First-principles data

| Formula | System | Theory | Remark | Ground-state Bader charge of Si [e] | Final-state Bader charge of Si, including the core-hole charge [e] | Bader electrons gained by the adsorbate upon core-hole creation (overestimates the charge transfer) |
|---|---|---|---|---|---|---|
| Si(100)-2×1 surface saturated with H–Si–Si–OH dimers, all oriented the same way within a row | Si atom (in a molecule with no bond to the surface; bonded to O and 3 C) of intact adsorbed SiMe3(OMe), at a coverage of 0.85/nm² | r2SCAN on r2SCAN+rVV10 geometries | the surface is metastable, as it has a lower form | 2.88 | 2.17 | 0.06 |